Computed values

| compound | symmetry | functional | result |
|---|---|---|---|
| Au1 Cl6 Ge2 Rb1 | Pa3̄ | r²SCAN | ρ_calc 3.54 g/cm³; atomisation energy per atom 3.13 eV/atom |
| Er1 Li1 Mg1 N4 W1 | Pc | r²SCAN | compression modulus 99 GPa |